Calculated properties

We ran DFT (LDA) on a neutral Sc vacancy (site 4 of 5) in YSc5InN7 in Cm (28-atom cell, from the pure elements) (remark: doubtful: it includes the strain energy of another functional's geometry) and found that its formation energy is 9.8 eV. When the neutral V$_{As}$ defect in orthorhombic MgCa$_2$PAs in #36 (30-atom supercell, referenced to the pure elements) is calculated with DFT-HSE06 (remark: doubtful: it includes the strain energy of another functional's geometry), the formation energy is 4.3 eV.